Computed values

Crystal  Symmetry  Case  experiment  Theory  Remark  Result
SiO₂ (silicon(IV) oxide)  I4₁/amd  (100) slab, film thickness 7.1 Å  SiO2 (amorphous): mean surface energy 0.27 J/m² (surface enthalpy)  DFT (PBE)  -  surface formation energy 1.08 J/m²
RuCoGeSi  P2₁  -  -  r2SCAN meta-GGA  -  D(E) averaged from about 0.2 eV below to about 0.2 eV above EF 0.080 states/eV per atom; near-EF spin polarization 21.89 %; largest single-site spin moment (m_max) 1.043 μ_B
potassium copper sulfide (KCu₄S₃)  P4/mmm  bromine at the sulfur position (8-fold site), site fraction 1/12  -  DFT (PBEsol)  doubtful  D(E) averaged from about 0.4 eV below to about 0.4 eV above EF 0.330 states/eV per atom
TiNb₂Al₉ intermetallic  C2/m  neutral carbon interstitial defect, pure-element reservoirs, 36-atom supercell  -  AM05  doubtful: it includes the strain energy of another functional's geometry  formation enthalpy 0.92 eV
zinc-blende InSb  F-43m  (110) surface, 9.1 Å film  bulk InSb (cubic, F-43m): band gap 0.18 eV (300 K)  DFT (PBE)  -  calculated minimum direct energy gap 0.925 eV
SnSiGe2  R3m  -  -  DFT (PBE)  -  D(E) averaged from about 0.4 eV below to about 0.4 eV above EF 0.090 states/eV per atom
titanium molybdenum telluride (TiMo₃Te₈)  Pm  2D slab, 1 layer thick  -  PBE+D3(BJ)  doubtful  work function Φ 4.83 eV
(101̄0)-oriented Pb₃SeTe₂ surface  P3̄m1  film thickness 15.5 Å  -  DFT (PBEsol)  -  VBM depth below vacuum 4.55 eV